formula  symmetry  case  method  result
Co₄Fe₅Ni  Cmmm, #65  ε_biax = +2.4% in the (001) plane  PET-OMat-S (machine-learned potential)  atomic volume 12 Å³/atom
ordered InTe₀.₂₅Se₀.₆₂₅S₀.₁₂₅  -  atomically thin sheet, +3% in-plane uniaxial strain perpendicular to the shortest lattice vector, other dimensions fixed  PBE+D3(BJ)  computed smallest valence-to-conduction band gap at the same k-point 1.363 eV